LaAgTe2 in P21/c
functional: r²SCAN+rVV10
distance to the next valence band: 0.06 eV

Ca2Pt5Si3 in Ibam
functional: r²SCAN
unscreened plasma energy of free electrons: 2.80 eV
least unscreened plasma energy over polarisations: 2.62 eV
lowest plasmon: 15.65 eV
plasmonic quality −ε1/ε2 at 633 nm: 0.28
sunlight absorbed by an opaque piece: 41 %
daylight through a 10 nm film: 32 %

GaInLaCa in F-43m
functional: r²SCAN
states at the Fermi level: 0.63 per eV per atom

AuSc2Si2 in P4/mbm
functional: r²SCAN
interband ε2 (3 eV): 15
interband ε2 (5 eV): 11

Rb2CdP2S6 in P21/c
functional: r²SCAN+rVV10
energy above hull: 0.0 meV/atom
cohesive energy: 3.48 eV/atom
density: 3.12 g/cm³

La3CoGaS7 in P63
functional: HSE06
calculated least direct gap: 2.85 eV

Ru5MoNb6 in Immm
functional: r²SCAN
volume: 16 Å³ per atom

Ca2LaSnN in P4/mmm
functional: r²SCAN
formation energy: -1.2 eV per atom

Tl2TiBrCl5 in I4mm
functional: r²SCAN+rVV10
hole mass (in the ab plane): 1.4 m_e
hole mass (along c): 1.3 m_e

NpAg2Cs2Te4 in C2/m
functional: r²SCAN+rVV10
volume: 35 Å³ per atom

Cu9BaGe4 in I4/mcm
functional: r²SCAN
nearest neighbours (Cu–Cu): 2.50 Å
nearest neighbours (Cu–Ge): 2.50 Å
nearest neighbours (Ba–Ge): 3.42 Å

Cm2SiI2 in P-3m1
functional: r²SCAN+rVV10
nearest neighbours (Cm–Si): 2.93 Å
nearest neighbours (Cm–I): 3.20 Å

LaPd9Cu3 in C2/m
functional: r²SCAN
permittivity at 633 nm (ε1): -2.2
permittivity at 633 nm (ε2): 21

La3BaS4 in P63/mmc
functional: r²SCAN+rVV10
colour CIELAB (L*): 45
colour CIELAB (a*): 26
colour CIELAB (b*): 3
colour CIELAB (C*): 27

Cs5SiAs3 in Pnma
functional: r²SCAN+rVV10
bulk modulus: 18 GPa

C8H24N2O4S in P42/nmc
functional: r²SCAN+rVV10
mean Bader basin volume (C): 9.4 Å³
mean Bader basin volume (H): 5.4 Å³
mean Bader basin volume (O): 16.0 Å³
mean Bader basin volume (N): 7.2 Å³
mean Bader basin volume (S): 3.5 Å³